Calculated properties

Q: What does harmonic transition-state theory on rev-vdW-DF2 give for the Rh(CH3)Cl2* + H* → RhCl2* + CH4* step on the (111) surface of Rh (remark: this method missed its lab check on barriers)?
A: The base-10 logarithm of the per-site forward rate constant in s⁻¹ at 200 °C and unit coverages is 6.0, the base-10 logarithm of the per-site forward rate constant in s⁻¹ at 300 °C and unit coverages is 7.2, the base-10 logarithm of the per-site forward rate constant in s⁻¹ at 400 °C and unit coverages is 8.0 and the 300 °C reverse rate constant per site at unit coverages, log10(k/s⁻¹) is 4.4.

Task: estimate the harmonic transition-state theory on rev-vdW-DF2 result for the loss of one H atom from adsorbed H2O to the Ru(10-15) surface, leaving OH* and H*, at an oxygen precoverage of 13.3 atoms per nm² (simulation cell of 1.35 nm² in the surface plane) (remark: this method missed its lab check on clean surfaces' barriers; the layer rearranges into a higher form than its reference, and a lower one may exist; the barrier may be too high, as the path starts above the reactants' lowest state; the search may have missed a lower arrangement of the layer).
Answer: 200 °C forward rate constant, log10(k/s⁻¹) -5.4, 300 °C forward rate constant, log10(k/s⁻¹) -2.1, 400 °C forward rate constant, log10(k/s⁻¹) 0.1 and 300 °C reverse rate constant per site at unit coverages, log10(k/s⁻¹) 6.7